Simulation summary

Task: estimate the hybrid DFT (HSE06) result for a B_Al-Y_Al pair in 2H-AlN (charge -1, spin 1/2, about Cs symmetry, nucleus: N with 1 B at 1.52 Å, 2 Al at 1.86 Å and 1 Y at 2.17 Å, 1.52 Å from the atom with the most spin).
Answer: ¹⁴N isotropic hyperfine coupling constant 2.92 MHz, axial part b of the ¹⁴N hyperfine interaction (A∥ = a_iso + 2b) 2.41 MHz, N↑ − N↓ in the atom's Voronoi cell 0.048 electrons, spin-up minus spin-down s occupation in the atom's PAW sphere 0.001 electrons and site-projected net spin of p character (PAW sphere) 0.019 electrons

Q: What does rev-vdW-DF2 give for CH3C(CH)NH2 adsorbed on θ-CuAl2(101) (Al/Cu-terminated)?
A: The net Bader charge of the adsorbate is -0.79 e, the ΔΦ (after minus before adsorption) at one adsorbate per 1.41 nm² is -0.72 eV and the highest harmonic vibrational frequency of the adsorbate is 3383 cm⁻¹.

Q: What does harmonic transition-state theory on optB88-vdW//rev-vdW-DF2 give for the reaction Si2Cl6* → SiCl2SiCl3* + Cl* on Si-terminated C54-TiSi2(111) precovered with 3.7 N(CH3)2 per nm² (1.36 nm² cell) (remark: the same calculation in rev-vdW-DF2 missed its lab check on clean surfaces' barriers; the barrier may be too low, as DFT didn't follow the whole path; may be too fast, as any rise to the separated fragments isn't counted)?
A: The log10(k_1/s⁻¹), forward step, T = 200 °C is 5.3, the log10(k_1/s⁻¹), forward step, T = 300 °C is 6.7, the log10(k_1/s⁻¹), forward step, T = 400 °C is 7.7 and the log10(s_r) at 300 °C, with s_r the reactive sticking coefficient without blocking by the layer is -4.5.

Task: estimate the DFT (r2SCAN) result for a Hf_Y-O_i pair in cubic O3Y2 (charge state -1, C1 symmetry).
Answer: O–Hf bond length at the defect 2.057 angstrom and total magnetic moment (spin contribution) 0 μ_B

Task: estimate the hybrid DFT (HSE06) result for a La_Hf-v_O pair in zircon-type HfO4Si (charge +2, spin 1/2, about C1 symmetry, nucleus: O with 1 Si at 1.65 Å and 2 Hf at 2.10 to 2.88 Å, with the most spin) (remark: the defect's images may have set the spin's place).
Answer: isotropic ¹⁷O hyperfine constant A_iso -54.4 MHz, anisotropic ¹⁷O hyperfine coupling constant b (A∥ = a + 2b) -94.8 MHz, ¹⁷O NQCC -9.73 MHz, asymmetry of the EFG tensor 0.76, N↑ − N↓ in the atom's Voronoi cell 0.581 electrons and spin-up minus spin-down s occupation in the atom's PAW sphere 0.011 electrons

Q: What does TASK give for a vacancy on the Ga site near the interface of HfO2 and GaAs (110) (interface 2 (lower GaAs (110) vs HfO2), 5.0 Å into GaAs, site with 4 As bonds) (remark: one site in one model; a broken-symmetry spin state; the same calculation in HSE06 missed its lab check)?
A: The effective electron correlation energy, U_eff, of the defect in charge state -2 is 0.34 eV.

Q: What does DD-r²SCAN give for a C_O-P_Si pair in quartz (O2Si) [P3221] (M_tot = 1 μ_B at q = +2, M_tot = 2 μ_B at q = +1, metastable state at q = +1) (remark: one charge is never the lowest (negative U); it has rearranged away from the named sites; the pair isn't bound at some charges; one vibration describes it poorly; such barriers missed their lab check, and real ones can be far lower)?
A: The non-radiative electron-capture barrier by Marcus theory, starting from charge state +2 is 0.71 eV.

Q: What does DFT (r2SCAN) give for an In atom (bonded to 6 O; to 7 O without the defect; 2.69 Å from the defect) at an O vacancy (charge +2; the missing O was bonded to 2 In and 1 Ga; nearest metals In at 2.0 Å, Ga at 2.1 Å, Ga at 2.5 Å, In at 2.7 Å and Ga at 3.3 Å) in amorphous InGaZnO4 (cooled at 3 K/ps) (remark: such values missed their lab check, which had only other elements; a learned potential made the glass)?
A: The C_Q (e²qQ/h) of ¹¹⁵In is -201 MHz and the asymmetry η_Q of the quadrupole coupling tensor is 0.45.